DFT results

r2SCAN predicts that CaIr<sub>2</sub>In<sub>5</sub> [Immm, orthorhombic] has a Drude plasma energy ħΩ_p of 4.12 eV, an rms Fermi velocity ⟨v_F²⟩^(1/2) of 5.97 ×10⁵ m/s, a figure of merit ρ<sub>0λ</sub> of 18.2 ×10⁻¹⁶ Ω m², an ω<sub>p</sub>,min of 3.73 eV, a largest principal plasma frequency of 4.71 eV and a ρλ along the most favorable axis of 14.1 ×10⁻¹⁶ Ω m². r2SCAN gives ScVGe [I4/mmm, tetragonal] a Drude plasma energy ħΩ_p of 2.05 eV, an rms Fermi velocity ⟨v_F²⟩^(1/2) of 2.58 ×10⁵ m/s, a figure of merit ρ<sub>0λ</sub> of 33.0 ×10⁻¹⁶ Ω m², an ω<sub>p</sub>,min of 1.36 eV, a largest principal plasma frequency of 2.32 eV and a ρλ along the most favorable axis of 26.5 ×10⁻¹⁶ Ω m².